* arsenic in aluminum at 400 K: r2SCAN meta-GGA free energy change per solute atom on segregation from the bulk to grain boundaries -0.514 eV, solute segregation energy at the strongest trapping site -0.600 eV, ΔV per solute atom 3.056 Å³
* crystalline HfAlN2/a-HfO2 gate stack, interfacial oxygen 2 nm⁻²: r2SCAN meta-GGA (remark: a learned potential made the glass) workfunction of the detached gate metal 4.253 eV, work of separation with slabs frozen at the interface geometry 4.153 J/m2
* IrO2/InGaP2(001) contact: r2SCAN meta-GGA γ_int -1.36 J/m2
* β-(AlxGa1−x)2O3 (x = 0.375)/β-Al1.25In0.5Ga0.25O3 interface, (001) orientation, at the in-plane lattice constant of β-Ga2O3: a dielectric-dependent hybrid with spin–orbit coupling conduction band lineup (β-Al1.25In0.5Ga0.25O3 measured from β-Al0.75Ga1.25O3) -0.150 eV, computed band gap Eg of β-Al0.75Ga1.25O3 5.714 eV, computed band gap Eg of β-Al1.25In0.5Ga0.25O3 5.597 eV
* TiB2(0001) [P6/mmm]/Cu3Al(100) [Pmmn] interface: r²SCAN+rVV10 work of separation (WoS) 4.31 J/m2, shortest interatomic distance across the interface 2.49 Å, work function difference (TiB2 minus Cu3Al) -0.03 eV
* largely disordered AuCa/a-Al2O3 gate stack, interfacial oxygen 2 nm⁻²: r2SCAN meta-GGA (remark: a learned potential made the glass; this method failed its lab check) Φm,eff 3.493 eV
* Co(0001) coating on TiSi2(111) (C49 structure): r²SCAN+rVV10 (remark: this method failed its lab check) interfacial cleavage energy 3.79 J/m2, W_adh (upper limit 2 × metal surface energy) 3.79 J/m2, Young contact angle θY 61 deg
* film of Mo(110) [Im-3m] on Ca2Al2O5(010) [Ima2]: r²SCAN+rVV10 with HSE06 band edges (remark: this method failed a lab check: a barrier's change between two metals on one substrate) n-SBH 1.67 eV, p-SBH 3.62 eV
* Mg(0001)/WS2 monolayer contact: r²SCAN+rVV10 with HSE06 band edges (remark: this method failed a lab check: a barrier's change between two contacts, against spectra) n-SBH 0.468 eV, p-SBH 1.598 eV
* β-Al1.5In0.25Ga0.25O3/β-Al0.5Ga1.5O3 on β-Al1.5In0.25Ga0.25O3(−201): a dielectric-dependent hybrid with spin–orbit coupling (remark: this method failed a lab check: barrier for holes) valence band lineup (β-Al1.5In0.25Ga0.25O3 measured from β-Al0.5Ga1.5O3) -0.096 eV
* SrTiO3(100) [Pm-3m]/BiOF(001) [P4/nmm] heterojunction: r²SCAN+rVV10 with HSE06 band edges valence band lineup (SrTiO3 measured from BiOF) 0.92 eV
* Pt2Si(101) [I4/mmm]/Co(10-10) [P6_3/mmc] interface: r²SCAN+rVV10 work of separation (WoS) 3.19 J/m2, shortest interatomic distance across the interface 2.49 Å, work function difference (Pt2Si minus Co) 0.40 eV